DFT results

Compound  Space group  System  Method  Minimum H–S interatomic distance in charge state +1 [Å]  Minimum H–S interatomic distance in charge state 0 [Å]
2H-MoS2  P63/mmc  interstitial H  DD-RSH-CAM  1.37  1.37